First-principles data

| Formula | Symmetry | Case | Method | Remark | Calculated energy band gap [eV] | expt. |
|---|---|---|---|---|---|---|
| rock-salt SrSe | Fm-3m | +2.4% uniaxial strain along [001] | GGA-PBEsol | - | 2.1 | unstrained SrSe (NaCl type, Fm-3m): optical gap 3.73 eV (300 K, absorption edge) |
| alpha-O<sub>3</sub>W | #129 | - | HSE06@PBE | - | 2.2 | O3W (P21/c): band gap 2.7 eV (n-type) |
| zincblende CdTe | - | +0.5% uniaxial strain along [001] | GW (G0W0@PBE) | - | 1.3 | unstrained CdTe (F-43m): band gap 1.44 eV (298 K) |
| hexagonal InSe | #194 | - | r²SCAN+D3(BJ) | - | 0.0 | InSe (γ (InSe-I)): band gap 1.27 eV (298 K) |
| rhombohedral As<sub>3</sub>BiMg<sub>6</sub> | #166 | - | GGA-PBEsol | - | 0.0 | - |
| rhombohedral Ba<sub>3</sub>O<sub>6</sub>W | #148 | -0.8% biaxial strain in the (0001) plane | PBE0@PBE | - | 5.5 | - |
| cubic AlCo | #198 | - | r2SCAN meta-GGA | doubtful: so small a gap may close between the k-points | 0.1 | AlCo (Pm-3m): band gap 0 eV (metallic, no gap) |
| rhombohedral Cd<sub>2</sub>GeO<sub>6</sub>Sn | #146 | on the lattice of Zn2SnGeO6 | GGA-PBE | - | 1.6 | - |
| marcasite-type FeSe2 | Pnnm | +2% biaxial strain in the (010) plane, other dimensions held | LDA+U | - | 0.9 | unstrained FeSe2 (Pnnm): band gap 0.9 eV |
| tetragonal O<sub>6</sub>SnSrZr<sub>2</sub> | #123 | - | r²SCAN0 | - | 5.1 | - |
| Y2O3 | Pbcn | - | vdW-DF-cx | - | 4.3 | Y2O3 (cubic, Ia-3): band gap 5.6 eV |
| HfTi3N4 | Cmmm | +1% biaxial strain in the (001) plane | GGA-PBE | - | 0.0 | - |